Computed values

TiNbInC (P-6m2), (11-20) surface, 4.7 Å film by DFT (PBE) => average nearest-neighbor distance 2.289 angstrom, film thickness (nucleus to nucleus) 3.316 angstrom, shortest interatomic distance 2.013 angstrom
Pd2AgSn2 (P3m1), (11-20) surface, 6.7 Å film by DFT (PBEsol) => average nearest-neighbor distance 2.681 angstrom, film thickness (nucleus to nucleus) 4.645 angstrom, shortest interatomic distance 2.604 angstrom
monoclinic lithium carbonate(001), d_slab = 11.5 Å by DFT (PBE) => average nearest-neighbor distance 1.497 angstrom, film thickness (nucleus to nucleus) 9.113 angstrom, shortest interatomic distance 1.287 angstrom
Cd2BaP2(11-20) (No. 164), d_slab = 6.7 Å by DFT (r2SCAN) => average nearest-neighbor distance 2.719 angstrom, film thickness (nucleus to nucleus) 4.686 angstrom, shortest interatomic distance 2.594 angstrom
SnHfO3 (R-3), sheet, 2 layers by r²SCAN+rVV10 => average nearest-neighbor distance 2.087 angstrom, thickness d from the bottommost to the topmost atom 11.24 angstrom, average layer-to-layer distance 6.830 angstrom
TiCdCl6 (No. 5), sheet, 1-layer by PBE+D3(BJ) => average nearest-neighbor distance 2.396 angstrom, thickness d from the bottommost to the topmost atom 2.798 angstrom, length of lattice vector a 6.400 angstrom
Si2CGe(11-20) (No. 160), d_slab = 3.5 Å by DFT (PBEsol) => average nearest-neighbor distance 1.943 angstrom, film thickness (nucleus to nucleus) 2.741 angstrom, shortest interatomic distance 1.815 angstrom
rock-salt barium oxide(001) (No. 225), d_slab = 11.2 Å by DFT (PBEsol) => average nearest-neighbor distance 2.583 angstrom, film thickness (nucleus to nucleus) 8.261 angstrom, shortest interatomic distance 2.567 angstrom
scheelite-type NaO4I(001), d_slab = 5.7 Å by DFT (r2SCAN) => average nearest-neighbor distance 1.881 angstrom, film thickness (nucleus to nucleus) 4.951 angstrom, shortest interatomic distance 1.768 angstrom
ordered InP0.5As0.5, (11-20) film, ~10 Å thick ({110} of the parent cubic lattice), outermost In replaced by Sb by DFT (PBEsol) => average nearest-neighbor distance 2.669 angstrom, thickness d from the bottommost to the topmost atom 7.893 angstrom, nearest-neighbor distance between a substituted site and the rest of the film 2.597 angstrom
ZnIr2B2(101) (No. 139), d_slab = 5.8 Å by DFT (PBEsol) => average nearest-neighbor distance 2.159 angstrom, film thickness (nucleus to nucleus) 5.055 angstrom, shortest interatomic distance 2.027 angstrom
GaIn2P2As(100) (No. 44), d_slab = 4.2 Å by DFT (PBE) => average nearest-neighbor distance 2.419 angstrom, film thickness (nucleus to nucleus) 2.872 angstrom, shortest interatomic distance 2.354 angstrom
PbSnGe2(11-20) (No. 156), d_slab = 4.5 Å by DFT (PBE) => average nearest-neighbor distance 2.683 angstrom, film thickness (nucleus to nucleus) 2.957 angstrom, shortest interatomic distance 2.662 angstrom
tetragonal diplatinum silicide(101), d_slab = 13.1 Å by DFT (PBEsol) => average nearest-neighbor distance 2.402 angstrom, film thickness (nucleus to nucleus) 10.93 angstrom, shortest interatomic distance 2.358 angstrom
AlGaInN3(100) (No. 4), d_slab = 4.9 Å by DFT (PBEsol) => average nearest-neighbor distance 1.907 angstrom, film thickness (nucleus to nucleus) 3.164 angstrom, shortest interatomic distance 1.845 angstrom
AgInS2 (P3m1), (11-20) surface, 8.2 Å film by DFT (PBEsol) => average nearest-neighbor distance 2.432 angstrom, film thickness (nucleus to nucleus) 7.175 angstrom, shortest interatomic distance 2.351 angstrom